First-principles data

With RPBE ΔSCF on r2SCAN+rVV10 geometries, we obtain for a surface Cu atom (bonded to 8 Cu, and to O of the adsorbate; 0.1 Å above the adsorbate-free surface's top heavy atom; one of 2 alike) beside intact adsorbed hexafluoroacetylacetone (enol) on clean Cu(100) (adsorbed at a surface density of 0.99 × 10¹⁴ per cm²) (remark: its lab check passed, but had no case like this) a Cu 2p3/2 core-level binding energy (CLBE, Fermi-level reference, aligned to one measured peak) of 932.33 eV and an E_B(Cu 2p3/2) − E_B(substrate Cu 2p3/2) of -0.48 eV.